Computed values

Formula, Symmetry, Method, Result
rhombohedral B2CsH8Rb, #166, DFT (r2SCAN), "electrons per atom (filled shells, Cs 5p) 6.0; band centre from the valence band top (filled shells, Cs 5p) -5.50 eV; electrons per atom (filled shells, Rb 4p) 6.0; band centre from the valence band top (filled shells, Rb 4p) -8.10 eV; electrons per atom (filled shells, B 2p) 2.9; band centre from the valence band top (filled shells, B 2p) -0.37 eV"
AgInGaBi, F-43m, DFT (r2SCAN), "electrons per atom (filled shells, Ga 4s) 1.5; band centre from the Fermi level (filled shells, Ga 4s) -5.26 eV; electrons per atom (filled shells, Ga 4p) 1.8; electrons per atom (filled shells, Bi 6s) 1.8; band centre from the Fermi level (filled shells, Bi 6s) -10.82 eV; electrons per atom (filled shells, Bi 6p) 3.1"
rhombohedral HfMn2, #166, DFT (r2SCAN), "electrons per atom (filled shells, Hf 5d) 3.2; band centre from the Fermi level (filled shells, Hf 5d) -1.97 eV; electrons per atom (filled shells, Mn 3d) 5.7; band centre from the Fermi level (filled shells, Mn 3d) -2.53 eV"
orthorhombic FePaSi, #63, DFT (r2SCAN), "electrons per atom (filled shells, Si 3p) 2.6; band centre from the Fermi level (filled shells, Si 3p) -3.10 eV"
rhombohedral CeLa3Rb4S8, #166, r2SCAN+rVV10, "electrons per atom (filled shells, Ce 4f) 1.2; band centre from the valence band top (filled shells, Ce 4f) -0.26 eV; electrons per atom (filled shells, S 3p) 4.9; band centre from the valence band top (filled shells, S 3p) -2.90 eV"
hexagonal AgAsBa, #187, r2SCAN+rVV10, "electrons per atom (filled shells, Ba 5p) 6.0; band centre from the Fermi level (filled shells, Ba 5p) -14.01 eV; electrons per atom (filled shells, Ag 4d) 9.8; band centre from the Fermi level (filled shells, Ag 4d) -5.34 eV; electrons per atom (filled shells, As 4s) 1.8; band centre from the Fermi level (filled shells, As 4s) -10.81 eV"
orthorhombic AuCa4Sn8, #25, DFT (r2SCAN), "electrons per atom (filled shells, Au 5d) 9.7; band centre from the Fermi level (filled shells, Au 5d) -5.05 eV; electrons per atom (filled shells, Sn 5s) 1.6; band centre from the Fermi level (filled shells, Sn 5s) -6.99 eV; electrons per atom (filled shells, Sn 5p) 3.0; band centre from the Fermi level (filled shells, Sn 5p) -2.37 eV"
orthorhombic Ag8GeS6, #31, DFT (r2SCAN), "electrons per atom (filled shells, Ag 4d) 9.8; band centre from the valence band top (filled shells, Ag 4d) -3.53 eV; electrons per atom (filled shells, Ge 4s) 1.2; band centre from the valence band top (filled shells, Ge 4s) -10.63 eV; electrons per atom (filled shells, Ge 4p) 2.2; electrons per atom (filled shells, S 3p) 4.8"
triclinic C20H14ClNO4, #2, r2SCAN+rVV10, "electrons per atom (filled shells, C 2p) 2.7; band centre from the valence band top (filled shells, C 2p) -5.35 eV; electrons per atom (filled shells, H 1s) 0.7; band centre from the valence band top (filled shells, H 1s) -6.08 eV; electrons per atom (filled shells, O 2p) 4.4; band centre from the valence band top (filled shells, O 2p) -4.46 eV"
triclinic ordered Ba0.1Sr0.6Ca0.3, #2, DFT (r2SCAN), "electrons per atom (filled shells, Ba 5p) 6.0; band centre from the Fermi level (filled shells, Ba 5p) -14.52 eV"
monoclinic Ge3La6Se2Te, #12, r2SCAN+rVV10, "electrons per atom (filled shells, La 5d) 2.0; electrons per atom (filled shells, La 4f) 0.1; band centre from the Fermi level (filled shells, La 4f) -1.27 eV; electrons per atom (filled shells, Ge 4s) 1.4; band centre from the Fermi level (filled shells, Ge 4s) -7.07 eV; electrons per atom (filled shells, Ge 4p) 3.1"
rhombohedral BaCuGaNi, #160, DFT (r2SCAN), "electrons per atom (filled shells, Ba 5p) 6.0; band centre from the Fermi level (filled shells, Ba 5p) -14.07 eV; electrons per atom (filled shells, Ni 3d) 9.0; band centre from the Fermi level (filled shells, Ni 3d) -1.62 eV; electrons per atom (filled shells, Cu 3d) 9.7; band centre from the Fermi level (filled shells, Cu 3d) -3.29 eV"
tetragonal LaOPPt, #129, DFT (r2SCAN), "electrons per atom (filled shells, P 3p) 3.5; band centre from the Fermi level (filled shells, P 3p) -4.66 eV; electrons per atom (filled shells, O 2p) 4.7; band centre from the Fermi level (filled shells, O 2p) -4.17 eV"
triclinic C12H12Cl4N2O2U, #2, r2SCAN+rVV10, "electrons per atom (filled shells, N 2p) 3.4; band centre from the valence band top (filled shells, N 2p) -6.57 eV; electrons per atom (filled shells, H 1s) 0.6; band centre from the valence band top (filled shells, H 1s) -5.85 eV; electrons per atom (filled shells, U 6d) 1.8; band centre from the valence band top (filled shells, U 6d) -2.74 eV"
Tl2BeBr4, P21/m, r2SCAN+rVV10, "electrons per atom (filled shells, Tl 6s) 1.9; band centre from the valence band top (filled shells, Tl 6s) -3.40 eV; electrons per atom (filled shells, Tl 6p) 0.7; electrons per atom (filled shells, Br 4p) 5.3; band centre from the valence band top (filled shells, Br 4p) -1.76 eV"
C3H8ON2, Fdd2, r2SCAN+rVV10, "electrons per atom (filled shells, C 2p) 2.7; band centre from the valence band top (filled shells, C 2p) -5.36 eV; electrons per atom (filled shells, H 1s) 0.7; band centre from the valence band top (filled shells, H 1s) -5.96 eV; electrons per atom (filled shells, O 2p) 4.8; band centre from the valence band top (filled shells, O 2p) -2.88 eV"
tetragonal Cu3GaLa2Sn4, #115, DFT (r2SCAN), "electrons per atom (filled shells, Sn 5p) 2.9; band centre from the Fermi level (filled shells, Sn 5p) -3.22 eV"
tetragonal GaPd14Sc, #123, DFT (r2SCAN), "electrons per atom (filled shells, Ga 4p) 2.0; band centre from the Fermi level (filled shells, Ga 4p) -3.88 eV"
Rh4Pt2In2B, I4/mmm, DFT (r2SCAN), "electrons per atom (filled shells, Rh 4d) 8.3; band centre from the Fermi level (filled shells, Rh 4d) -2.43 eV; electrons per atom (filled shells, Pt 5d) 8.9; band centre from the Fermi level (filled shells, Pt 5d) -3.64 eV; electrons per atom (filled shells, In 5s) 1.1; band centre from the Fermi level (filled shells, In 5s) -6.36 eV"
orthorhombic Ba2HO10Ru3, #19, DFT (r2SCAN), "electrons per atom (filled shells, H 1s) 0.3; band centre from the valence band top (filled shells, H 1s) -6.75 eV"
monoclinic Mo4TaTi2W2, #12, DFT (r2SCAN), "electrons per atom (filled shells, Mo 4d) 5.3; band centre from the Fermi level (filled shells, Mo 4d) -2.11 eV"
Li7PaO6, P1, DFT (r2SCAN), "electrons per atom (filled shells, Pa 6d) 1.8; band centre from the valence band top (filled shells, Pa 6d) -2.79 eV; electrons per atom (filled shells, Pa 5f) 1.5; band centre from the valence band top (filled shells, Pa 5f) -1.39 eV; electrons per atom (filled shells, O 2p) 5.1; band centre from the valence band top (filled shells, O 2p) -1.62 eV"
monoclinic potassium yttrium diphosphate (KYP2O7), #14, DFT (r2SCAN), "electrons per atom (filled shells, O 2p) 5.0; band centre from the valence band top (filled shells, O 2p) -2.52 eV"
RbCaFe2I8, P1, r2SCAN+U+rVV10, "electrons per atom (filled shells, Rb 4p) 6.0; band centre from the valence band top (filled shells, Rb 4p) -10.64 eV; electrons per atom (filled shells, Fe 3d) 6.2; band centre from the valence band top (filled shells, Fe 3d) -4.87 eV; electrons per atom (filled shells, I 5p) 5.5; band centre from the valence band top (filled shells, I 5p) -1.79 eV"
tetragonal Hf2PdZn, #123, DFT (r2SCAN), "electrons per atom (filled shells, Hf 5d) 3.2; band centre from the Fermi level (filled shells, Hf 5d) -2.41 eV; electrons per atom (filled shells, Pd 4d) 9.1; band centre from the Fermi level (filled shells, Pd 4d) -4.13 eV; electrons per atom (filled shells, Zn 3d) 9.9; band centre from the Fermi level (filled shells, Zn 3d) -7.60 eV"
orthorhombic Cr5Ga, #65, DFT (r2SCAN), "electrons per atom (filled shells, Cr 3d) 5.0; band centre from the valence band top (filled shells, Cr 3d) -2.33 eV; electrons per atom (filled shells, Ga 4s) 1.1; band centre from the valence band top (filled shells, Ga 4s) -7.43 eV; electrons per atom (filled shells, Ga 4p) 2.6; band centre from the valence band top (filled shells, Ga 4p) -3.39 eV"
monoclinic Ag2La3Si4, #12, DFT (r2SCAN), "electrons per atom (filled shells, La 5d) 2.2; band centre from the Fermi level (filled shells, La 5d) -2.27 eV; electrons per atom (filled shells, La 4f) 0.2; band centre from the Fermi level (filled shells, La 4f) -1.85 eV; electrons per atom (filled shells, Ag 4d) 9.7; band centre from the Fermi level (filled shells, Ag 4d) -5.61 eV"
orthorhombic Ir2NiW, #47, DFT (r2SCAN), "electrons per atom (filled shells, W 5d) 4.8; band centre from the Fermi level (filled shells, W 5d) -3.61 eV; electrons per atom (filled shells, Ni 3d) 8.8; band centre from the Fermi level (filled shells, Ni 3d) -1.88 eV; electrons per atom (filled shells, Ir 5d) 7.9; band centre from the Fermi level (filled shells, Ir 5d) -3.62 eV"
La2PdIn3, Pmm2, DFT (r2SCAN), "electrons per atom (filled shells, In 5s) 1.1; band centre from the Fermi level (filled shells, In 5s) -5.75 eV; electrons per atom (filled shells, In 5p) 2.1; band centre from the Fermi level (filled shells, In 5p) -2.06 eV"
cubic CGeMn3, #221, DFT (r2SCAN), "electrons per atom (filled shells, C 2p) 3.7; band centre from the Fermi level (filled shells, C 2p) -4.64 eV"
Pd2Pt5Sn, Pbam, DFT (r2SCAN), "electrons per atom (filled shells, Pd 4d) 9.3; band centre from the Fermi level (filled shells, Pd 4d) -2.91 eV; electrons per atom (filled shells, Pt 5d) 9.0; band centre from the Fermi level (filled shells, Pt 5d) -3.14 eV; electrons per atom (filled shells, Sn 5s) 1.3; band centre from the Fermi level (filled shells, Sn 5s) -8.70 eV"
rhombohedral C12H24B2F8GdNa5O21, #155, r2SCAN+rVV10, "electrons per atom (filled shells, F 2p) 5.6; band centre from the valence band top (filled shells, F 2p) -4.08 eV"